Computed values

compound & case & functional & remark & min. E$_{seg}$, E(most stable segregation site) − E(most stable site in bulk Cu) [eV] \\
\hline
N at the Σ11 (113)[1$\bar{1}$0] STGB in fcc Cu & areal solute density 1.18 atoms/nm² & DFT-r2SCAN & this method missed its lab check & -0.61 \\